First-principles data

formula  space group  system  functional  remark  result
α-cristobalite SiO2(101) with 4.9 F per nm²  -  C atom (bonded to H and 2 C; one of 3 alike) of intact adsorbed pyridine, coverage 0.61 per nm²  PBEsol ΔSCF on r2SCAN+rVV10 geometries  its lab check passed, but had no case like this  C 1s XPS peak position on a binding-energy scale zeroed at the adsorbate-free surface's vacuum level and calibrated with one measured line 291.74 eV
3R-molybdenum(IV) sulfide  -  hafnium replacing molybdenum (HfMo), using elemental reference phases for the atomic chemical potentials  rev-vdW-DF2 with HSE06 band edges  not checked against measurements  midgap formation energy -0.98 eV; stable charge state q at midgap EF -2 e
CsHgBr3  Pm-3m, #221  relaxed using the r2SCAN functional  r2SCAN  without dispersion, so weakly bound layers or chains may lie too far apart  ρ₀λ product (constant mean free path approximation) 137 ×10⁻¹⁶ Ω m²
bare Mo(110) versus amorphous SiO2 with 4.1 OH per nm²  -  initial uptake of MoCl5 after the inhibitor benzenethiol (100 Pa; a layer with a one-molecule gap in each cell wherever it stays), precursor at 10 Pa  transition-state theory on rev-vdW-DF2//r2SCAN+rVV10 (no better than guessing on published processes)  this method missed its lab check on sticking probabilities; first steps on ideal surfaces, not a film's selectivity; one patch of a glass that a learned potential made; the slab has a lower form; this approach missed its lab check on selectivity; uptake on Mo(110) may be too high; uptake on SiO2 may be too low  log10(R_Mo(110)/R_SiO2) for uptake at 250 °C 2.0; log10(R_Mo(110)/R_SiO2) for uptake at 400 °C 2.5; log10(R_Mo(110)/R_SiO2) for uptake at 550 °C 2.8
CaF2(111)  -  top Ca atom (originally bonded to 7 F) carrying 1 Br (the surface has 1 F fewer), 1.52 nm² cell  r2SCAN+rVV10  -  q_Bader(Ca) 1.68 e; distance the Ca atom is displaced outwards 0.01 Å; minimum Ca-surface bond length 2.30 Å; number of remaining Ca–surface bonds 6
4H-carborundum  -  beryllium replacing carbon (BeC), quasi-cubic C site, spin moment 1 μB in charge state -1 and 0 μB in charge state -2  HISS  the same atoms are lower as another defect; such values missed their lab check  0 K emission peak width (FWHM) for capture of a CBM electron by the -1 charge state 0.42 eV; emission FWHM at 0 K for hole capture in charge state -2 0.41 eV
hydroxylated α-Al2O3(0001), with 15.3 bridging OH per nm²  -  surface O atom (bonded to H and 2 Al, and to Hf of the adsorbate; 0.1 Å above the adsorbate-free surface's top heavy atom) beside the adsorbed product of the step O-H* + O-HfCl3* → (O)2HfCl2* + HCl (earlier: HfCl4 binds at O-H and loses Cl as HCl), coverage 0.73 per nm²  r2SCAN+rVV10  the product may have lower forms  bond distance R(O–H) 0.97 Å; shortest O-Al bond distance 1.87 Å; largest bond length d(O–Al) 2.15 Å; interatomic distance of the O-Hf bond (substrate to adsorbate) 2.33 Å
the gas-phase dissociative ionization e⁻ + AsH2Br → AsH2⁺ + Br + 2 e⁻  -  -  CCSD(T)//ωB97X-D3(BJ)  not checked against measurements  0 K thermochemical limit for the reaction 11.88 eV
[SnF2(OH)]- (solvent: water)  -  three-coordinate pyramidal, singlet  B3LYP-D4/C-PCM with no outer waters  -  maximum harmonic vibrational wavenumber 3789 cm^-1
SiBr4 adsorbed on the Si-terminated NbSi2(10-12) surface  -  -  RPBE//rev-vdW-DF2  the same calculation in rev-vdW-DF2 missed its lab check  chemisorption or physisorption energy (negative if bound) 0.27 eV; energy of formation from HBr(g), SiH4(g) and H2(g) -2.37 eV
initially bare rutile SnO2(110), after replacing 1.6 O per nm² by 2 Cl each  -  reaction O(surface) + Cl2(g) → 2 Cl(surface) + 1/2 O2(g), 1.29 nm² cell  RPBE//r2SCAN+rVV10  not checked against measurements; sensitive to the slab's thickness  ΔEr averaged over coverage from 0 to this value -0.78 eV
isolated K⁰–Hf⁰ atom pair  -  lowest-energy electronic solution found, head-on encounter, energy as ECM  scalar-relativistic MP2  not checked against measurements; lacks spin-orbit coupling, which matters here  minimum internuclear distance at a collision energy of 1 eV 2.591 Å; minimum internuclear distance at a collision energy of 3 eV 2.102 Å; minimum internuclear distance at a collision energy of 10 eV 1.703 Å; minimum internuclear distance at a collision energy of 30 eV 1.399 Å; minimum internuclear distance at a collision energy of 100 eV 1.082 Å